Simulation summary

[LAK on r2SCAN geometries] amorphous In-Ga oxide (In:Ga = 1:5), Ga atom (bonded to 4 O; 3.71 Å from the defect) at interstitial H (charge +1; as a hydroxyl; nearest metals Ga at 2.4 Å, Ga at 2.5 Å, In at 2.7 Å, Ga at 2.8 Å and Ga at 3.0 Å) (remark: such values missed their lab check; a learned potential made the glass): ⁷¹Ga quadrupolar coupling constant C_Q = -12.8 MHz
[transition-state theory on rev-vdW-DF2//r2SCAN+rVV10] amorphous SiO2 with 4.1 OH per nm², reaction [C4H12NSi]* + Mo(CO)6 → [C4H12NSi]Mo(CO)5* + CO at a full inhibitor layer of bis(dimethylamino)dimethylsilane (bound by SiMe2(NMe2)2 + H* → SiC4H12N* + C2H7N; 2.1 per nm²), 1.45 nm² cell, gas at 10 Pa (remark: not checked against measurements; one patch of a glass that a learned potential made; the slab has a lower form; with estimated vibrations): log10 of the site-normalised net rate (s⁻¹) at 150 °C, parallel reactions not considered = -14.3, log10 of the site-normalised net rate (s⁻¹) at 250 °C, parallel reactions not considered = -11.6, log10 of the site-normalised net rate (s⁻¹) at 350 °C, parallel reactions not considered = -9.7
[DFT-r2SCAN] m-HfO2, Vac_Hf-H_i complex, ground-state structure at each charge state q (remark: not checked against measurements): lowest principal value of the defect elastic dipole, q = -3, Fermi energy at the valence-band maximum (expansion positive) = 1.8 eV, middle principal elastic dipole moment at charge -3, Fermi level at VBM (sign convention: positive expands the crystal) = 4.9 eV, highest elastic dipole principal value for the defect with charge -3, Fermi level at the top of the valence band (expansion positive) = 16.6 eV
[optB88-vdW//r2SCAN+rVV10] clean (110) surface of tungsten, reaction SiMe3(NMe2) → C5H14NSi* + H* (by C-H scission; SiMe3(NMe2) = (dimethylamino)trimethylsilane), 1.13 nm² of surface per supercell (remark: not checked against measurements): reaction energy from the separated reactants to the adsorbed products, with the surface annealed = -2.03 eV
[RPBE//rev-vdW-DF2] *SiH2N(C(CH3)(NCH3))(CH3) dissociation to *Me-amd + *SiH2 on the Si termination of IrSi(011) (unit cell with b < a < c), Me-amd: N,N'-dimethylacetamidinate: ETS − EIS, with the adsorbed reactant as initial state = 0.88 eV
[DFT-PBEsol] wurtzite GaN co-doped with Ca (8.33% of cation sites) and Zr (8.33% of cation sites), (0001) film, 0% epitaxial strain, one Ga40Ca4Zr4N48 SQS supercell (remark: not checked against measurements): static dielectric tensor component ε11 = ε22 at constant strain (3 ∥ c) = 11.22, εzz (static, z ∥ c) at constant strain = 13.45
[HSE06 on r2SCAN+rVV10 geometries] polar orthorhombic (Pca21) HfO2 with Al on 3.12% of the cation sites, Gd on 3.12% of the cation sites and compensating vacancies on 1.56% of the O sites, stress-free, one quasi-random Hf30AlGdO63 cell, uniform polarization reversal through the tetragonal structure (remark: not checked against measurements; the tetragonal structure is distorted): ΔEsw (switching barrier) = 50.1 meV per formula unit
[scalar-relativistic PBE0] neutral H atom interacting with a neutral C atom in vacuum, spin-polarized (unrestricted), lowest state found (remark: unlike r2SCAN's): number of spin-up minus spin-down electrons with the atoms 0.25 Å apart = 1, number of spin-up minus spin-down electrons with the atoms 0.3 Å apart = 1, number of spin-up minus spin-down electrons with the atoms 0.35 Å apart = 1, number of spin-up minus spin-down electrons with the atoms 0.4 Å apart = 1, number of spin-up minus spin-down electrons with the atoms 0.45 Å apart = 1, number of spin-up minus spin-down electrons with the atoms 0.5 Å apart = 1
[optB86b-vdW] parallel PtSe2 (top)/GaSe (bottom) heterobilayer switched from AbbA BcA to AbbA CaB stacking by interlayer sliding, bottom-up stacking notation, uppercase anions, strained into a commensurate 1×1 cell (remark: not checked against measurements; sensitive to the choice of valence shells): interlayer binding energy (in AbbA CaB stacking) = 20.52 meV/Å², sliding barrier (out of AbbA CaB stacking) = 19.36 meV per unit cell, sliding barrier per area (out of AbbA CaB stacking) = 1.597 meV/Å², sliding barrier (out of AbbA BcA stacking) = 18.18 meV per unit cell, peak interlayer shear stress (out of AbbA CaB stacking) = 365 MPa
[RPBE//rev-vdW-DF2] Ru(0001): N2* → 2 N* (remark: not checked against measurements): ΔrE for separately adsorbed species = -1.19 eV
[harmonic transition-state theory on rev-vdW-DF2] cleavage of cyclo[CH(SiCl2)CHCHCHCH]* into C5H5* and SiCl2* on the Si-terminated (10-11) facet of hexagonal-phase MoSi2 (remark: this method missed its lab check on barriers): log10 of the forward rate constant in s⁻¹ at 200 °C = 2.4, log10 of the forward rate constant in s⁻¹ at 300 °C = 4.4, log10 of the forward rate constant in s⁻¹ at 400 °C = 5.8, base-10 logarithm of the per-site reverse rate constant in s⁻¹ at 300 °C and unit coverages = 6.7
[PBE0-D3(BJ)//ωB97X-D3(BJ)] pre-reaction complex of the gas-phase oxidative addition Ru(CO)3 + SiH2Cl2 → Ru(SiH2Cl)Cl(CO)3, multiplicity: singlet (remark: not checked against measurements): H(298 K) − ΣH(free reactants, 298 K) = -70.5 kJ/mol
[harmonic transition-state theory on optB88-vdW//rev-vdW-DF2] CH3N(CH)CH3* -> CH3N(CH)CH2* + H* on δ-Ni2Si(100) with Ni termination, in the b < a < c setting (remark: the same calculation in rev-vdW-DF2 missed its lab check on barriers): log10 of the forward rate constant in s⁻¹ at 200 °C = 4.9, log10 of the forward rate constant in s⁻¹ at 300 °C = 6.2, log10 of the forward rate constant in s⁻¹ at 400 °C = 7.0, base-10 logarithm of the per-site reverse rate constant in s⁻¹ at 300 °C and unit coverages = 8.0
[rev-vdW-DF2] the reaction Rh(acac)3* → Rh(CH3C(O)CHC(CH2)O)(acac)2* + H* on Rh(111) precovered with 7.6 H per nm², 1.57 nm² cell, acac: acetylacetonate: breaking C-H bond distance at the TS = 1.50 Å, magnitude of the TS imaginary frequency with the slab atoms held fixed = 884 cm⁻¹, net Bader charge of the adsorbate at the transition state = -0.66 e, ZPE difference between transition state and initial state = -0.14 eV
[DFT-r2SCAN] InGaZnO4 (space group P2/m), Si on Ga's site next to a vacancy of Zn, Ga and Zn ordered in rows, charge -1 (remark: such values missed their lab check): O 1s initial-state CLS (binding-energy scale, perfect-crystal reference) of one atom at a distance of 1.1 Å from the defect centre = -0.72 eV, ΔEB(O 1s) relative to the perfect crystal (initial state, mean of 2 atoms 2.4 Å from the defect centre) = 0.11 eV, O 1s initial-state CLS (binding-energy scale, perfect-crystal reference) of one atom at a distance of 2.5 Å from the defect centre = -1.07 eV, O 1s initial-state CLS (binding-energy scale, perfect-crystal reference) of one atom at a distance of 2.8 Å from the defect centre = -1.18 eV, O 1s initial-state CLS (binding-energy scale, perfect-crystal reference) of one atom at a distance of 3.1 Å from the defect centre = -0.79 eV, oxygen 1s initial-state core-level shift (CLS) in binding energy with respect to the pristine crystal, for the one atom with the lower value among 2 inequivalent types 3.2 Å from the center of the defect = -0.90 eV
[r2SCAN ΔSCF on r2SCAN+rVV10 geometries] bare Si(100), with buckled dimers (p(2×2)), surface Si atom (bonded to 3 Si, and to F of the adsorbate; 0.3 Å below the adsorbate-free surface's top heavy atom; one of 3 alike) beside reacted SF4 (split into FS (on Si) and 3 × F (on Si)), coverage 0.85 per nm² (remark: its lab check passed, but had no case like this; other products may be lower): EB(Si 2p3/2) (adsorbate-free surface E_vac = 0, calibrated to one experimental line) = 105.26 eV, Si 2p3/2 binding energy shift relative to the substrate peak = 1.01 eV, initial-state contribution to the Si 2p3/2 core-level shift relative to the substrate peak = 0.64 eV, relaxation contribution to the Si 2p3/2 chemical shift with respect to the substrate peak = 0.37 eV
[DFT-r2SCAN] amorphous gallium-zinc oxide (1:1 Ga:Zn), O atom (bonded to 1 Ga and 3 Zn; 3.13 Å from the defect) at interstitial H (charge +1; as a hydroxyl; nearest metals Ga at 2.4 Å, Ga at 2.5 Å, Ga at 2.5 Å, Zn at 2.6 Å and Zn at 2.7 Å) (remark: not checked against measurements; a learned potential made the glass; without the cell's charged background, about 0.2 eV higher per unit of positive charge; with the core hole its sign may differ): initial-state O 1s core-level binding energy shift relative to the O average in the defect-free film = 0.14 eV, O 1s binding energy shift in the initial-state approximation, relative to the same atom without the defect = 0.05 eV
[optB88-vdW//r2SCAN+rVV10] amorphous TiO2 with 4.1 OH per nm², reaction [C4H9S]* + Ru(tmm)(CO)3 → [C4H9S]Ru(tmm)(CO)2* + CO (Ru(tmm)(CO)3 = tricarbonyl(trimethylenemethane)ruthenium) at a full inhibitor layer of butanethiol (bound by BuSH + OH* → C4H9S* + H2O; 2.7 per nm²), less one molecule per cell,, 1.46 nm² cell (remark: not checked against measurements; from a constrained structure, not a true saddle; one patch of a glass that a learned potential made): transition-state energy relative to the separated reactants = 0.19 eV, barrier height measured from the adsorbed state = 0.97 eV
[LAK on r2SCAN geometries] amorphous Ga-Zn oxide (Ga:Zn = 1:2), interstitial H (charge 0; as a hydroxyl; nearest metals Ga at 2.4 Å, Zn at 2.5 Å, Ga at 2.6 Å, Zn at 2.7 Å and Zn at 2.8 Å) (remark: not checked against measurements; a learned potential made the glass; this form is never the stable one in HSE06): standard deviation σ of the entire In, Ga and H hyperfine pattern in ESR = 71.9 mT, RMS field spread σB of the whole In, Ga and H EPR hyperfine pattern about its center of gravity (largest single-nucleus contribution excluded) = 1.1 mT, fractional spin participation ratio in a supercell of approximately 160 atoms = 0.047
[r2SCAN+rVV10 on rev-vdW-DF2 geometries] unfunctionalized AlN(10-10), ordered monolayer of the thiol C12H26S (R-SH → RS* + H*, R = dodecyl, H* on a surface anion), coverage 4.32 molecules nm⁻², 2 per surface cell (remark: this kind of calculation missed its lab check; such changes were mostly too negative): work function shift ΔΦ on coating (vacuum-level step, excluding band bending) = -0.37 eV
[DFT-HSE06] wurtzite AlN with Li on 8.33% of the cation sites and P on 8.33% of the cation sites, stress-free, one quasi-random Al40Li4P4N48 cell (remark: the same calculation in r2SCAN+rVV10 missed its lab check): εxx^∞ (x ⊥ c) = 4.21, optical dielectric constant along the c-axis = 4.41
[DFT-HSE06] interstitially incorporated H close to where the SiO2 film meets the Si(001) substrate in model 2, 7.3 Å into the Si from interface 1, bonded to 2 Si at charge +1, bonded to 1 Si at charge -1 (remark: one site in one model; shallow levels aren't counted; its depth differs with its charge): stable charge state at the Si VBM = 1 e, stable charge state at the Si CBM = -1 e
[PBEsol on HSE06 geometries] amorphous Al2O3/amorphous InGa3Zn2O8 heterostructure, Ga vacancy with added 2 H (charge -1; 2.4 Å into the amorphous InGa3Zn2O8 from the interface; nearest its centre are H at 1.2 Å, H at 1.3 Å and O at 1.6 Å) in a stack (remark: atoms' shifts narrowly missed their lab check; one small model of the interface; includes a wider rearrangement of the stack): defect-induced initial-state Zn 2p core-level shift for one atom 3.5 Å from the defect center = -0.03 eV, defect-induced initial-state Ga 2p core-level shift for one atom 3.6 Å from the defect center = -0.37 eV, defect-induced initial-state O 1s core-level shift for one atom 3.6 Å from the defect center = -0.35 eV, initial-state O 1s core-electron binding energy shift (ΔCEBE) induced by the defect on one atom lying 3.9 Å from its centre, the lower in value of 2 classes at that radius = -0.21 eV, defect-induced ΔEB(O 1s) (initial state, one atom 3.9 Å from the defect center, higher of 2 distinct values there) = -0.14 eV, defect-induced initial-state O 1s core-level shift for one atom 4.0 Å from the defect center = -0.11 eV
[DFT-HSE06] one extra H2O molecule (intact or dissociated into two OH groups) in amorphous In-Ga-Zn-O (In:Ga:Zn = 1:1:4), at a site beside a void where it rests at charge 0 as two hydroxyls, with O bonded to Zn at 2.06 Å, Zn at 2.14 Å, In at 2.20 Å, and O bonded to Zn at 2.06 Å, In at 2.20 Å (remark: a learned potential made the glass; not checked against measurements, and a related check on crystals missed; one site in one model): dissociation energy ΔE_diss (intact molecule → two hydroxyls) = -1.91 eV